DFT results

PdNiGe2 (Pmc21, #26) by PBE → density 8.507 g/cm3, average nearest-neighbor distance ⟨dNN⟩ 2.423 Å, length of lattice vector a 3.543 Å, b-axis length 6.107 Å, c-axis length 5.600 Å, average Ge-site bond length (8 nearest neighbors) 2.627 Å
Sr2HfTiO6 (C2/m, #12) by PBEsol → density 6.546 g/cm3, average nearest-neighbor distance ⟨dNN⟩ 2.084 Å, length of lattice vector a 9.730 Å, b-axis length 5.627 Å, c-axis length 5.657 Å, cell angle beta (conventional cell) 125.4 degrees
AsCuS2 (P3m1, #156) by PBEsol → density 4.747 g/cm3, average nearest-neighbor distance ⟨dNN⟩ 2.305 Å, length of lattice vector a 3.674 Å, c-axis length 6.063 Å, average As-site bond length (6 nearest neighbors) 2.589 Å
PbHgSSe (P4/mmm) by r²SCAN → density 8.553 g/cm3, average nearest-neighbor distance ⟨dNN⟩ 2.904 Å, length of lattice vector a 4.106 Å, c-axis length 5.973 Å, average Hg-site bond length (6 nearest neighbors) 2.931 Å
BeMg3O4 (Cm, #8) by PBE → density 2.803 g/cm3, average nearest-neighbor distance ⟨dNN⟩ 1.821 Å, length of lattice vector a 11.18 Å, b-axis length 3.206 Å, c-axis length 5.500 Å, cell angle beta (conventional cell) 118.8 degrees
Mg2CdBeS4 (Cm) by PBEsol → density 2.987 g/cm3, average nearest-neighbor distance ⟨dNN⟩ 2.282 Å, length of lattice vector a 14.24 Å, b-axis length 3.866 Å, c-axis length 6.777 Å, cell angle beta (conventional cell) 117.3 degrees
WMo2TaTe8 (Pm, #6) by PBE+D3(BJ) → density 8.982 g/cm3, average nearest-neighbor distance ⟨dNN⟩ 2.741 Å, length of lattice vector a 6.381 Å, b-axis length 3.486 Å, c-axis length 13.15 Å, cell angle beta (conventional cell) 94.28 degrees
Pd3Bi2AlI2 (I-4m2, #119) by PBE+D3(BJ) → density 8.618 g/cm3, average nearest-neighbor distance ⟨dNN⟩ 2.834 Å, length of lattice vector a 3.752 Å, c-axis length 27.86 Å, average Bi-site bond length (10 nearest neighbors) 3.206 Å
bcc scandium by PBE → density 3.002 g/cm3, average nearest-neighbor distance ⟨dNN⟩ 3.185 Å, length of lattice vector a 3.678 Å, average Sc-site bond length (8 nearest neighbors) 3.185 Å [experiment: a = 3.752 Å (β, bcc, 1623 K); Sc (hcp, P63/mmc): density = 3 g/cm³]
TiTaO4 (Cmmm, #65) by PBEsol → density 7.298 g/cm3, average nearest-neighbor distance ⟨dNN⟩ 1.997 Å, length of lattice vector a 6.619 Å, b-axis length 6.748 Å, c-axis length 2.984 Å, average Ta-site bond length (6 nearest neighbors) 2.012 Å
Na2WTlF6 (Fm-3m, #225) by PBEsol → density 4.555 g/cm3, average nearest-neighbor distance ⟨dNN⟩ 2.307 Å, length of lattice vector a 9.281 Å, average Na-site bond length (12 nearest neighbors) 3.300 Å
MnPd5Ni6 (P4/mmm, #123) by PBEsol → density 10.45 g/cm3, average nearest-neighbor distance ⟨dNN⟩ 2.559 Å, length of lattice vector a 2.662 Å, c-axis length 21.07 Å, average Pd-site bond length (12 nearest neighbors) 2.617 Å